{"compound": "Si(001)-(2×1) slab with the remaining surface sites passivated by hydrogen", "system": "band of the Si-Cl stretch of Cl bonded to Si (2 modes per cell) at the reacting site after the step SiH2Cl2(g) → SiH2Cl* + Cl* (at the two atoms of one dimer (bare Si and bare Ge)), slab model with a cell area of 2.4 nm²", "method": "GGA-PBEsol", "remark": "not checked against measurements; the product may have lower forms; rough, from few k-points", "infrared intensity (per cell, summed over both in-plane directions) [km/mol]": 29}
{"compound": "amorphous SiO2 surface carrying 4.1 × 10¹⁴ OH/cm²", "system": "band of the O-H stretch of OH bonded to Si (2 modes per cell), slab model with a cell area of 1.5 nm²", "method": "r²SCAN+rVV10", "remark": "not checked against measurements; one small patch, and a learned potential made the glass", "infrared intensity (per cell, field normal to the surface) [km/mol]": 65}